tetragonal ordered MoGe₀.₅Si₁.₅ [P4mm, tetragonal], (1 1 0) surface plane, 6.8 Å slab | rev-vdW-DF2 (remark: doubtful: it includes the strain energy of another functional's geometry) | surface energy: 2.31 J m-2
Nb5Mo4Ru [P4/mmm], (110) surface, 9.0 Å film | SevenNet-l3i5 (machine-learned potential) | surface energy: 2.17 J m-2
orthorhombic CrAsTe [Pca2₁, orthorhombic], (1 0 0) surface plane, 12.6 Å slab | PET-OMat-S (machine-learned potential) | surface energy: 0.59 J m-2
rhombohedral ScInSe₂ [R3m, rhombohedral], (112̄0) surface plane, 3.8 Å slab | GGA-PBEsol | surface energy: 0.43 J m-2
hexagonal SrAgP [P6₃/mmc, hexagonal], (112̄0) surface plane, 8.7 Å slab | r²SCAN+D4+SOC (remark: doubtful: it includes the strain energy of another functional's geometry) | surface energy: 1.05 J m-2
monoclinic PdAu₆In₂ [C2/m, monoclinic], (0 1 0) surface plane, 8.2 Å slab | optB88-vdW (remark: doubtful: it includes the strain energy of another functional's geometry) | surface energy: 1.08 J m-2
monoclinic MgBe₂Se₃ [Cc, monoclinic], (0 1 0) surface plane, 5.8 Å slab | HSEsol (remark: doubtful: it includes the strain energy of another functional's geometry) | surface energy: 0.57 J m-2
monoclinic Ag₅Te₂Se [C2/c, monoclinic], (1 1 0) surface plane, 8.7 Å slab | r²SCAN | surface energy: 0.14 J m-2
tetragonal Co₂CuAl₃ [P4/mmm, tetragonal], (1 1 0) surface plane, 8.0 Å slab | SOGGA (remark: doubtful: it includes the strain energy of another functional's geometry) | surface energy: 2.20 J m-2
tetragonal RuIr₄ [I4/m, tetragonal], (1 0 0) surface plane, 15.1 Å slab | LDA (VWN) (remark: doubtful: it includes the strain energy of another functional's geometry) | surface energy: 3.92 J m-2
orthorhombic Sn₂OFBr [Cmme, orthorhombic], (1 1 0) surface plane, 10.3 Å slab | HISS (remark: doubtful: it includes the strain energy of another functional's geometry) | surface energy: 0.06 J m-2
hexagonal Nb₂WCN₂ [P6̄m2, hexagonal], (112̄0) surface plane, 8.8 Å slab | r²SCAN | surface energy: 2.90 J m-2
Mo3Co2NiSi3 [P3m1], (11-20) surface, 5.7 Å film | r²SCAN | surface energy: 2.11 J m-2
monoclinic In₂Te [C2/m, monoclinic], (1 1 0) surface plane, 8.2 Å slab | r²SCAN (remark: doubtful: it includes the strain energy of another functional's geometry) | surface energy: 0.14 J m-2
monoclinic WMo₁₀ [C2/m, monoclinic], (1 0 0) surface plane, 4.8 Å slab | r²SCAN+SOC (remark: doubtful: it includes the strain energy of another functional's geometry) | surface energy: 3.20 J m-2
cubic NaBaHgBi [F4̄3m, cubic], (1 1 0) surface plane, 5.7 Å slab | r²SCAN+SOC (remark: doubtful: it includes the strain energy of another functional's geometry) | surface energy: 0.38 J m-2
orthorhombic KNi₂Sb₂P₂ [Immm, orthorhombic], (1 0 0) surface plane, 15.7 Å slab | GGA-PBEsol | surface energy: 0.87 J m-2
tetragonal W₃GeSi₅ [I4mm, tetragonal], (1 1 0) surface plane, 9.1 Å slab | HISS (remark: doubtful: it includes the strain energy of another functional's geometry) | surface energy: 2.61 J m-2
triclinic CuPbAsO₄ [P1̄, triclinic], (0 1 0) surface plane, 11.4 Å slab | r²SCAN+SOC (remark: doubtful: it includes the strain energy of another functional's geometry) | surface energy: 0.29 J m-2
tetragonal ordered Ta₁.₅Nb₀.₅Mn [P4/mmm, tetragonal], (1 1 0) surface plane, 8.7 Å slab | GGA-PBEsol | surface energy: 2.84 J m-2
tetragonal KAg₂PSe₄ [I4̄2m, tetragonal], (1 0 0) surface plane, 3.4 Å slab | HISS (remark: doubtful: it includes the strain energy of another functional's geometry) | surface energy: 0.17 J m-2
TlF3 [Pnma], (010) surface, 7.1 Å film | HSE | surface energy: 0.12 J m-2
CoPt2Ni3 [Cm], (010) surface, 7.9 Å film | DFT-LDA (remark: doubtful: it includes the strain energy of another functional's geometry) | surface energy: 2.91 J m-2
CaZn2GaAl [I-4m2], (100) surface, 4.1 Å film | r²SCAN | surface energy: 1.06 J m-2
Ag5Cu4 [P31m], (10-10) surface, 4.1 Å film | DFT-LDA (remark: doubtful: it includes the strain energy of another functional's geometry) | surface energy: 1.50 J m-2
tetragonal GaMoO₄F [P4/nmm, tetragonal], (1 0 0) surface plane, 16.9 Å slab | SCAN+rVV10 (remark: doubtful: it includes the strain energy of another functional's geometry) | surface energy: 0.65 J m-2
monoclinic YAu₈Al₂ [C2/m, monoclinic], (1 1 0) surface plane, 12.1 Å slab | HSE (remark: doubtful: it includes the strain energy of another functional's geometry) | surface energy: 1.13 J m-2
monoclinic Pd₈AgZn₂ [C2/m, monoclinic], (1 0 0) surface plane, 19.6 Å slab | DFT-LDA (remark: doubtful: it includes the strain energy of another functional's geometry) | surface energy: 2.22 J m-2
orthorhombic ordered PtGe₀.₅Sn₀.₅ [Pmmn, orthorhombic], (0 0 1) surface plane, 13.7 Å slab | r²SCAN | surface energy: 0.87 J m-2
Nb2Pt3 [Immm], (001) surface, 21.2 Å film | HSE (remark: doubtful: it includes the strain energy of another functional's geometry) | surface energy: 2.77 J m-2
trigonal ScAu₂Zn₂Ga [P3̄m1, trigonal], (101̄0) surface plane, 11.6 Å slab | r²SCAN+SOC (remark: doubtful: it includes the strain energy of another functional's geometry) | surface energy: 1.15 J m-2
WPt4 [I4/m], (110) surface, 13.2 Å film | r²SCAN+D3(BJ)-ATM+SOC (remark: doubtful: it includes the strain energy of another functional's geometry) | surface energy: 2.66 J m-2